Simulation summary

An N atom (bonded to 2 H and C, and to Ru of the surface) of intact adsorbed EtNH2 on clean RuAl(110) (at a coverage of 1.00/nm²) was studied in r2SCAN+rVV10, where its length of the N–H bond equals 1.02 Å, its length of the N–C bond equals 1.48 Å, its adsorbate–substrate bond distance d(N–Ru) equals 2.23 Å and its vertical distance above the highest heavy atom of the adsorbate-free surface equals 2.4 Å.

An Al atom (bonded to 3 Cl, and to O of the surface) of intact adsorbed AlCl3 on bare, unpassivated ($\bar{1}$11) surface of the monoclinic polymorph of HfO$_{2}$ (at a coverage of 0.76/nm²) was studied in r2SCAN on r2SCAN+rVV10 geometries, where its ground-state Bader charge of Al equals 2.41 e, its net Bader charge of the core-ionized aluminum atom, core-hole charge included equals 2.65 e and its gain in QTAIM electron population of the adsorbate due to the core hole (exaggerates the charge transfer) equals 0.23.

Within r2SCAN on HSE06 geometries, Os replacing Ti in rutile TiO$_{2}$ in #136 (charge +3, spin 1/2, about D2h symmetry, nucleus: O with 1 Os at 1.84 Å and 2 Ti at 2.14 to 2.15 Å, 1.84 Å from the atom with the most spin, mean of 2 alike) (remark: in a test radical the isotropic part was over 25% off the all-electron value) is found to have an isotropic part of the ¹⁷O hyperfine tensor of 1.74 MHz and a uniaxial hyperfine constant b of the oxygen-17 nucleus (A∥ = a + 2b) of 1.87 MHz.

Within r2SCAN+rVV10 with HSE06 band edges, a Si interstitial defect in clausthalite (PbSe) (under the most favourable growth conditions for the dopant, Δμ_Si = 0 eV relative to the elemental phase) (remark: a lower state may be missing; not checked against measurements) is found to have an energy of formation for net charge +4 with the electron chemical potential at the VBM of 0.44 eV, an energy of formation for net charge +2 with the electron chemical potential at the VBM of 1.29 eV and a defect formation energy at mid-gap of 1.88 eV.

Within DD-PBE0 on HSE06 geometries, Mg on Al's site next to Zn on Al's site in alpha-Al2O3 in R-3c (charge +1, spin 3/2, about C1 symmetry, nucleus: O with 3 Al at 1.88 to 1.99 Å and 1 Zn at 2.07 Å, 4.72 Å from the atom with the most spin) is found to have an isotropic part of the ¹⁷O hyperfine tensor of -12.1 MHz, a uniaxial hyperfine constant b of the oxygen-17 nucleus (A∥ = a + 2b) of -14.8 MHz, a ¹⁷O C$_{Q}$ of -4.87 MHz and an atomic spin population (Voronoi partitioning) of 0.262 electrons.

Within HISS, oxygen vacancy near the HfSiO$_{4}$/Si(001) interface (in amorphous HfSiO$_{4}$, 0.8 Å from interface 1 with the upper Si(001) face, site coordinated by 2 Si) (remark: one site in one model; a metastable level in HSE06; a nearby site is lower; a lower state of another sort isn't counted; a lower structure may be missing; the same calculation in HSE06 missed its lab check) is found to have a trap energy E$_{T}$ − E$_{V}$ for the +2/+1 transition, referenced to the Si valence band of 0.05 eV.

A free-standing 3.66 nm thick (001) film of Al3Zr in I4/mmm (D023 structure, 25 atomic layers, both faces Al-terminated and cut 2.14 Å above the next Al/Zr layer) was studied in DFT-r2SCAN, where its density of states at the Fermi level equals 0.338 states/(eV atom).

Within RPBE on r2SCAN+rVV10 geometries, a shorted Al$_{0.86}$B$_{0.14}$N thin-film capacitor (wurtzite structure, (0001) orientation) with MoN(0001) electrodes terminated by molybdenum (8 cation planes thick, ordered alloy with zigzag chains of the rarer cation, NiAs-type MoN strained to fit the film, single domain) (remark: the same calculation in r2SCAN+rVV10 missed its lab check; the electrode is strained by up to 6.4%; an interface reacted; includes any change in the interface's bonding) is found to have an n-type Schottky barrier for P away from the electrode relative to P toward it of -0.19 eV.

A Zn atom (bonded to 4 O; 3.79 Å from the defect) at an O vacancy holding one H (charge -1; as H on metal; the missing O was bonded to 1 In, 1 Ga and 2 Zn; nearest metals Ga at 1.5 Å, Zn at 1.9 Å, In at 2.0 Å, Zn at 2.7 Å and Zn at 2.8 Å) in amorphous multicomponent oxide with In, Ga and Zn cations in a mole ratio of 5:1:6 was studied in LAK on r2SCAN geometries (remark: such values missed their lab check; a learned potential made the glass; it may ionize in a larger cell; metals trap two of the electrons, and in HSE06 such forms are almost never as stable as charge +1), where its ⁶⁷Zn quadrupole coupling constant (C_Q) equals 20.1 MHz.

Within r2SCAN+rVV10, the initially bare Cu$_{2}$O(111) surface at HBr coverage of 4.8 nm⁻² (A = 1.24 nm² per surface cell) (remark: a rebuilt layer, which a real surface needn't reach; from a provisional projection) is found to have an arithmetic mean of the H-O ICOHP over added H atoms bonded to 1 O of -8.72 eV and an average H–O ICOBI of added H atoms coordinated to 1 O of 0.70.

[Ir(H$_{2}$O)$_{6}$]^3+ + C$_{3}$H$_{3}$N$_{2}$^- <=> [Ir(C$_{3}$H$_{4}$N$_{2}$)(OH)(H$_{2}$O)$_{4}$]^2+ + H$_{2}$O (aqueous) (ligand, in any protonation state: pyrazole) was studied in ωB97M-V/C-PCM//B3LYP-D4 with no outer waters (remark: the same calculation in ωB97M-V/SMD missed its lab check), where its log10 of the association constant at 25 °C equals 43.2.

Ru interstitial migration in rhombohedral LaAlO$_{3}$ (path: the lowest for long-range travel, charge +1) was studied in DFT-r2SCAN (remark: an unconfirmed saddle; not checked against measurements), where its activation energy for migration equals 2.43 eV.

A free-standing 0.82 nm diameter [10-10] nanowire of NbSi$_{2}$ in #180 (periodic Nb$_{10}$Si$_{20}$ cell of 30 atoms, current parallel to the wire, at 300 K) was studied in RPBE on rescaled r2SCAN geometries (remark: not checked against measurements; its moments gain little, and may vanish with more k-points), where its G$_{ball}$ equals 3.56 G₀, its conductance per unit cross-section in the ballistic limit equals 0.514 ×10¹⁵ S/m², its ballistic conductance per unit area normalised by its bulk value equals 1.50, its σ/σ$_{bulk}$ (same constant τ) equals 1.58 and its relative contribution of the majority spin channel to the total ballistic conductance equals 52 %.

Sc on Y's site in rhombohedral YOF in R-3m (with the pure elements as reservoirs) was studied in DFT-HSE06 (remark: a hybrid suits this metal reservoir poorly; not checked against measurements), where its defect formation energy at mid-gap equals 0.71 eV, its most stable charge state with the Fermi level at midgap equals 0.00 e, its energy of formation for net charge 0 with the electron chemical potential at the VBM equals 0.71 eV, its energy of formation for net charge -1 with the electron chemical potential at the VBM equals 6.91 eV and its energy of formation for net charge -2 with the electron chemical potential at the VBM equals 13.13 eV.

a 4-atom W cluster on bare GaN(10-10) (lowest form found, unreacted with the surface) was studied in r2SCAN+rVV10 (remark: this method missed its lab check; the intact adatom is only metastable; rests on an intact structure that is metastable against reacting with the surface; the flat form isn't level), where its binding energy per atom relative to isolated adatoms (positive = bound) equals 1.30 eV and its dissociation energy for loss of one atom as an isolated adatom equals 2.18 eV.

An In atom (bonded to 6 O at 2.10 to 2.44 Å) in amorphous In-Zn-O with In:Zn = 5:1 (defect-free, melt-quenched sample 4) was studied in r2SCAN with semicore states (remark: such values missed their lab check, which had only other elements; a learned potential made the glass), where its C_Q (e²qQ/h) of ¹¹⁵In equals 207 MHz.